Calculated properties

We ran r²SCAN+rVV10 on one Sr atom on free-standing monolayer 1H-MoS2 with one S vacancy in the upper face (remark: not checked against measurements; an electronic state is unsure; assumes that the spin changes freely) and found that its barrier to pass through the sheet from where it lands (from above) is 9.23 eV and its barrier to pass through the sheet from where it lands (from below) is 7.94 eV.
When one K atom on free-standing monolayer 1H-TaS2 with O in place of one S of the upper face is calculated with RPBE on rev-vdW-DF2 geometries (remark: not checked against measurements), the barrier to pass through the sheet from where it lands (from above) is 7.87 eV and the barrier to pass through the sheet from where it lands (from below) is 7.71 eV.
When one Fe atom on free-standing single-layer 1H-MoS2 with 3 vacant S columns around one ring is calculated with HSE06+rVV10 on r²SCAN+rVV10 geometries (remark: not checked against measurements; assumes that the spin changes freely; leaving the opening costs more), the barrier to pass through the sheet from where it lands is 1.90 eV.
When Pb single atom + V_S(top) + V_S(bottom), same column, in free-standing 1H-TaS2 monolayer is calculated with RPBE on rev-vdW-DF2 geometries (remark: not checked against measurements), the barrier to pass through the sheet from where it lands is 2.98 eV.
When one Mn atom on substrate-free monolayer 1H-WS2 with one vacant W site is calculated with r²SCAN+rVV10 (remark: not checked against measurements; the atom falls into the opening, which then holds it; leaving the opening costs more), the barrier to pass through the sheet from where it lands is 0.00 eV.
We ran rev-vdW-DF2 on r²SCAN+rVV10 geometries on single Na atom on a suspended 1T-PtSe2 monolayer containing a single Pt vacancy (remark: not checked against measurements) and found that its barrier to pass through the sheet from where it lands (from above) is 0.83 eV and its barrier to pass through the sheet from where it lands (from below) is 0.89 eV.
When one rhenium atom on an unsupported, defect-free monolayer of 1T-ZrS2 is calculated with RPBE on r²SCAN+rVV10 geometries (remark: not checked against measurements), the barrier to pass through the sheet from where it lands is 1.51 eV.
When Nb single atom + V_S(top) + V_S(bottom), same column, in free-standing 1H-MoS2 monolayer is calculated with rev-vdW-DF2 on r²SCAN+rVV10 geometries (remark: not checked against measurements), the barrier to pass through the sheet from where it lands is 3.46 eV.
We ran rev-vdW-DF2 on r²SCAN+rVV10 geometries on isolated K atom on a suspended pristine 1H-MoS2 monolayer (remark: not checked against measurements) and found that its barrier to pass through the sheet from where it lands is 10.35 eV.
When one Sn atom on free-standing monolayer 1H-MoS2 with a 21.8° tilt boundary of pentagons and heptagons, with S-S bonds is calculated with RPBE on r²SCAN+rVV10 geometries (remark: not checked against measurements; the top is a crossing of two electronic states; assumes that the spin changes freely), the barrier to pass through the sheet from where it lands is 1.97 eV.
When one Ta atom on free-standing monolayer 1H-MoS2 with a vacancy of one Mo and all its six S neighbours is calculated with r²SCAN+rVV10 (remark: not checked against measurements; the empty opening is metastable; leaving the opening costs more), the barrier to pass through the sheet from where it lands is 0.89 eV.
When one Ru adatom on free-standing monolayer 1H-MoS2 with two S vacancies, one per face at the closest possible separation, under 4% biaxial tensile strain is calculated with RPBE on r²SCAN+rVV10 geometries (remark: not checked against measurements; assumes that the spin changes freely; leaving the opening costs more), the barrier to pass through the sheet from where it lands is 0.83 eV and the barrier to pass through the sheet from its deepest site is 1.00 eV.
When single Ti atom on freestanding monolayer 1H-MoS2 with a top-and-bottom S pair both substituted by O is calculated with HSE06+rVV10 on r²SCAN+rVV10 geometries (remark: not checked against measurements; a trap on the path costs more to leave; assumes that the spin changes freely), the barrier to pass through the sheet from where it lands is 1.80 eV.
We ran HSE06+rVV10 on r²SCAN+rVV10 geometries on Sn adatom on a free-standing 1T-HfS2 monolayer with a nearest-neighbour S divacancy across the layer, one vacancy in the top and one in the bottom face (remark: not checked against measurements; may not be converged; assumes that the spin changes freely; leaving the opening costs more) and found that its barrier to pass through the sheet from where it lands is 0.75 eV.
We ran HSE06+rVV10 on r²SCAN+rVV10 geometries on Ag adatom on free-standing 1H-WSe2 monolayer with a WSe_3 vacancy cut from the upper face, one W removed with three of its Se neighbours (remark: not checked against measurements; leaving the opening costs more) and found that its barrier to pass through the sheet from where it lands (from above) is 0.30 eV and its barrier to pass through the sheet from where it lands (from below) is 0.17 eV.
We ran rev-vdW-DF2 on r²SCAN+rVV10 geometries on one Cr atom on free-standing monolayer 1T-SnS2 with one S vacancy in the upper face (remark: not checked against measurements; a trap on the path costs more to leave; from below, a trap on the path costs more to leave) and found that its barrier to pass through the sheet from where it lands (from above) is 0.37 eV and its barrier to pass through the sheet from where it lands (from below) is 0.73 eV.